Computed values

formula, symmetry, case, method, remark, substitutional energy [eV]
tetragonal AlPt3, P4/mbm, "Bi_Pt (site 3 of 3), 1 out of 24", PBEsol, doubtful: a label or description may not fit the structure that was computed, 1.41
Ga4Cr3, C2/m, "Sb_Cr (next to 5 Cr and 7 Ga), 1 out of 18", PBEsol, doubtful, 1.98
gallium phosphide, -, "Mo_Ga, 1 out of 16", HSE06, doubtful: it includes the strain energy of another functional's geometry, 2.70
Al4CuAg5, Pm, "Mg_Ag (site 4 of 5), 1 out of 20", r2SCAN+SOC, doubtful: it includes the strain energy of another functional's geometry, -0.03
W, Pm-3n, "Si substituting for W (12-fold site), 1 in 32", PET-OMat-S (machine-learned potential), -, -0.47
cubic perovskite BaMoO3, Pm-3m, "La substituting for Ba, 1 in 8", r2SCAN, doubtful, -0.19
SnPtSe4, P-3m1, "Sb substituting for Sn, 1 in 4", rev-vdW-DF2, -, 0.60
copper selenophosphate, I-42m, "Sb_P, 1 out of 5", r2SCAN, -, -0.08
hexagonal yttrium indium oxide, P63cm, "Li_In, 1 out of 6", r2SCAN, -, 3.78
AcKCl4, P4/mmm, "Ba_K, 1 out of 4", BEEF-vdW, doubtful: it includes the strain energy of another functional's geometry, 0.55
calcium fluoride, Fm-3m, "W_Ca, 1 out of 8", r2SCAN, -, 10.86
La2Cu2O5, Pbam, "Be substituting for Cu, 1 in 8", r2SCAN+SOC, doubtful: it includes the strain energy of another functional's geometry, -3.22
Al2GaInN4, P-42c, "Mg_In, 1 out of 4", LDA, doubtful: it includes the strain energy of another functional's geometry, 0.27
CuLaCaTe3, Cmcm, "Hg_Cu, 1 out of 6", r2SCAN, doubtful, 1.17
GaZn2AgSe4, Pm, "Br_Se (next to 1 Ga and 3 Zn), 1 out of 16", LDA, doubtful: it includes the strain energy of another functional's geometry, 0.50
LaZnSn, P63/mmc, "Zr substituting for La (site 1 of 2), 1 in 12", r2SCAN+SOC, -, 2.15